{"formula": "C10H8Cl2F2N2Pt", "sg": "P-1, No. 2", "case": "under 1.5 GPa pressure", "xc": "HISS", "calculated energy band gap [eV]": 4.2}
{"formula": "B2CrV", "sg": "Amm2, No. 38", "xc": "PBEsol", "average DOS within approximately ±0.2 eV of the Fermi level [states/eV per atom]": 0.550, "mean magnitude of the group velocity on the Fermi surface [10⁵ m/s]": 3.507}
{"formula": "Rb3SbTe4", "sg": "I-43m", "xc": "BEEF-vdW", "calculated E_g (direct) [eV]": 0.625}
{"formula": "MgTi3Fe4", "sg": "R-3m", "xc": "WC", "average DOS within approximately ±0.2 eV of the Fermi level [states/eV per atom]": 0.936, "spin polarization ratio near the Fermi energy [%]": -69.43, "largest atomic spin magnetic moment [Bohr magnetons]": 0.817}
{"formula": "Ag2Pd5Te", "sg": "I4mm, No. 107", "xc": "optB88-vdW", "remark": "doubtful: it includes the strain energy of another functional's geometry", "E_f [eV per atom]": -0.1}
{"formula": "Co2Fe3MnNi2", "sg": "Amm2, No. 38", "case": "under 10 GPa pressure", "xc": "PBEsol", "longest Fe bond length in the first coordination shell [Å]": 2.456, "ΔV/V_0 [%]": -4.411}
{"formula": "GeNiV", "sg": "I4/mmm, No. 139", "xc": "OFR2", "remark": "doubtful: it includes the strain energy of another functional's geometry", "E_f [eV per atom]": -0.2}
{"formula": "wolframite-type GaO4Ta", "sg": "P2/c, No. 13", "case": "biaxially strained by -2% in the (010) plane", "xc": "HSE06", "longest O bond length in the first coordination shell [Å]": 2.119, "out-of-plane strain ε_⊥ for the (010) orientation [%]": 1.983}
{"formula": "GePdTi", "sg": "Pnma, No. 62", "case": "+0.5% [001] uniaxial strain", "xc": "BEEF-vdW", "remark": "doubtful: the average over energy may be far from the value at the Fermi level itself, and can even change the other way", "average DOS within approximately ±0.4 eV of the Fermi level [states/eV per atom]": 0.505}
{"formula": "S7TaY3", "sg": "Cmcm, No. 63", "xc": "r²SCAN-L", "remark": "doubtful", "CBM effective mass [m₀]": 0.46}
{"formula": "Lu2CrAlO6", "sg": "P4/mmm", "xc": "r²SCAN", "remark": "not the ground state", "Debye temperature derived from elastic moduli [K]": 586.3}
{"formula": "SSeSi4Te2Zr4", "sg": "Imm2, No. 44", "xc": "PBEsol", "average volume per atom [Å3/atom]": 19}